Nb (Im-3m), jump of one solute Hf atom into a neighboring Nb vacancy, 2.86 Å jump with fractional vector 0.5, 0.5, 0.5; RPBE (remark: not checked against measurements); energy barrier 0.45 eV
Mo (Im-3m), exchange of a solute Cr atom with a neighboring Mo vacancy, 2.73 Å hop along (0.5, 0.5, 0.5) in fractional coordinates; DFT (PBEsol) (remark: not checked against measurements); energy barrier 1.23 eV
Zr2Si (I4/mcm), vacancy-mediated Zr self-diffusion jump, 3.38 Å hop along (-0.32, 0, -0.5) in fractional coordinates; RPBE (remark: not checked against measurements; not relaxed in its magnetic state); energy barrier 2.67 eV
Al2Lu (Fd-3m), jump of one host Lu atom into a neighboring Lu vacancy, 3.34 Å jump with fractional vector 0.25, 0.25, 0.25; r2SCAN meta-GGA (remark: not checked against measurements); energy barrier 0.92 eV
W5Si3 (I4/mcm), vacancy-mediated W self-diffusion jump, migration between symmetry-equivalent W sites at Wyckoff position 16k, jump length 2.73 Å, vector (-0.2, 0.2, 0) in lattice coordinates; RPBE (remark: not checked against measurements); energy barrier 2.82 eV
CoSi (P2_13), vacancy-mediated Si self-diffusion jump, 2.71 Å hop along (-0.19, 0.31, 0.5) in fractional coordinates; RPBE (remark: not checked against measurements; not relaxed in its magnetic state); energy barrier 0.91 eV
Au (Fm-3m), exchange of a solute W atom with a neighboring Au vacancy, 2.92 Å hop along (0, 0.5, 0.5) in fractional coordinates; r2SCAN meta-GGA (remark: not checked against measurements; sensitive to the k-points; not relaxed in its magnetic state; may depend on the cell's size); energy barrier 1.17 eV
Rh (Fm-3m), jump of one solute Zn atom into a neighboring Rh vacancy, 2.69 Å jump with fractional vector 0, 0.5, 0.5; DFT (PBEsol) (remark: not checked against measurements); energy barrier 0.70 eV
Re2Al (I4/mmm), vacancy-mediated Re self-diffusion jump, 3.24 Å hop along (0, 0, 0.34) in fractional coordinates; DFT (PBEsol) (remark: not checked against measurements); energy barrier 6.22 eV
PdSi (Pnma), jump of one host Pd atom into a neighboring Pd vacancy, 2.91 Å jump with fractional vector -0.01, -0.5, -0.38; r2SCAN meta-GGA (remark: not checked against measurements); energy barrier 1.59 eV
PtSi (Pnma), vacancy-mediated Pt self-diffusion jump, 2.87 Å hop along (-0.5, 0, 0.12) in fractional coordinates; RPBE (remark: not checked against measurements; the crystal distorts easily, so it may depend on the cell); energy barrier 1.99 eV
OsSi (Pm-3m), vacancy-mediated Os self-diffusion jump, 2.94 Å hop along (1, 0, 0) in fractional coordinates; RPBE (remark: not checked against measurements); energy barrier 4.14 eV
Al (Fm-3m), exchange of a solute Ru atom with a neighboring Al vacancy, 2.83 Å hop along (0, 0.5, 0.5) in fractional coordinates; r2SCAN meta-GGA (remark: not checked against measurements); energy barrier 1.93 eV
Ag (Fm-3m), exchange of a solute Nb atom with a neighboring Ag vacancy, 2.9 Å hop along (0, 0.5, 0.5) in fractional coordinates; RPBE (remark: not checked against measurements; not relaxed in its magnetic state); energy barrier 0.70 eV
ZrAl (Cmcm), vacancy-mediated Al self-diffusion jump, 2.64 Å hop along (0, -0.14, 0.5) in fractional coordinates; DFT (PBEsol) (remark: not checked against measurements; not relaxed in its magnetic state); energy barrier 0.95 eV
Cu (Fm-3m), jump of one solute Al atom into a neighboring Cu vacancy, 2.53 Å jump with fractional vector 0, 0.5, 0.5; RPBE (remark: not checked against measurements); energy barrier 0.56 eV
ZrSi (Cmcm), vacancy-mediated Si self-diffusion jump, 3.77 Å hop along (-1, 0, 0) in fractional coordinates; DFT (PBEsol) (remark: not checked against measurements); energy barrier 3.85 eV
IrSi (Pnma), vacancy-mediated Si self-diffusion jump, 3.62 Å hop along (-0.5, 0, 0.37) in fractional coordinates; DFT (PBEsol) (remark: not checked against measurements; the crystal distorts easily, so it may depend on the cell; may depend on the cell's size); energy barrier 2.41 eV
W (Im-3m), vacancy-mediated W self-diffusion jump, 2.74 Å hop along (0.5, 0.5, 0.5) in fractional coordinates; RPBE (remark: not checked against measurements); energy barrier 1.80 eV
Al3Y (P6_3/mmc), vacancy-mediated Al self-diffusion jump, 2.74 Å hop along (-0.43, -0.43, 0) in fractional coordinates; RPBE (remark: not checked against measurements); energy barrier 0.47 eV
ZrSi2 (Cmcm), jump of one host Si atom into a neighboring Si vacancy, 2.6 Å jump with fractional vector -0.5, 0, -0.5, from the 4c Si site whose nearest neighbor is Si at 2.60 Å to an equivalent one; r2SCAN meta-GGA (remark: not checked against measurements); energy barrier 0.90 eV
Al2Ti (Cmmm), vacancy-mediated Al self-diffusion jump, Al(2b) → Al(2d) hop, 2.8 Å, fractional jump vector (0.5, 0, 0.5), a < b; DFT (PBEsol) (remark: not checked against measurements); energy barrier 0.99 eV; energy barrier of the reverse jump 1.02 eV
Ir (Fm-3m), jump of one solute Hf atom into a neighboring Ir vacancy, 2.72 Å jump with fractional vector 0, 0.5, 0.5; r2SCAN meta-GGA (remark: not checked against measurements); energy barrier 1.55 eV
Ni5Al3 (Cmmm), vacancy-mediated Al self-diffusion jump, migration between symmetry-equivalent Al sites at Wyckoff position 4j, jump length 3.31 Å, vector (0.5, 0.06, 0) in lattice coordinates, a < b setting; DFT (PBEsol) (remark: not checked against measurements); energy barrier 2.68 eV
NiSi2 (Fm-3m), vacancy-mediated Si self-diffusion jump, 2.69 Å hop along (0, 0, 0.5) in fractional coordinates; RPBE (remark: not checked against measurements; the real crystal may never be dilute in its defects); energy barrier 1.19 eV
HfAl (Cmcm), vacancy-mediated Hf self-diffusion jump, 4.12 Å hop along (0, -0.33, 0.5) in fractional coordinates; r2SCAN meta-GGA (remark: not checked against measurements); energy barrier 4.47 eV
VSi2 (P6_222), vacancy-mediated Si self-diffusion jump, 2.65 Å hop along (0.33, -0.35, 0) in fractional coordinates; r2SCAN meta-GGA (remark: not checked against measurements); energy barrier 0.62 eV
Ru (P6_3/mmc), exchange of a solute Si atom with a neighboring Ru vacancy, 2.7 Å hop along (1, 1, 0) in fractional coordinates; RPBE (remark: not checked against measurements); energy barrier 0.49 eV
Al5Mo (R-3c), vacancy-mediated Al self-diffusion jump, migration path within the Al 18e sublattice, length 2.79 Å, fractional vector [-0.66, -0.34, 0]; DFT (PBEsol) (remark: not checked against measurements); energy barrier 0.46 eV
TaSi2 (P6_222), vacancy-mediated Si self-diffusion jump, 2.62 Å hop along (0.32, 0.63, 0) in fractional coordinates; RPBE (remark: not checked against measurements); energy barrier 0.67 eV
Al6Re (Cmcm), vacancy-mediated Al self-diffusion jump, Al site 8f → equivalent site, d = 2.69 Å, fractional (Δx, Δy, Δz) = (0, 0, 0.3); DFT (PBEsol) (remark: not checked against measurements); energy barrier 0.42 eV
Al8Mo3 (C2/m), vacancy-mediated Mo self-diffusion jump, jump between crystallographically equivalent 4i Mo sites 3.63 Å apart, Δr = (0, -1, 0) in direct coordinates, unit cell with beta = 101 deg; RPBE (remark: not checked against measurements); energy barrier 5.76 eV